Calculated properties

Q: What does r2SCAN give for Cr2Pd9Sb (space group P4/mmm, No. 123)?
A: The lattice constant a is 3.947 Å and the lattice constant c is 11.73 Å.

Task: estimate the WC result for a (10-10)-oriented VCu2 surface (space group P6/mmm, No. 191) (slab thickness = 7.2 Å) (remark: doubtful: it includes the strain energy of another functional's geometry).
Answer: surface energy 2.6 J/m2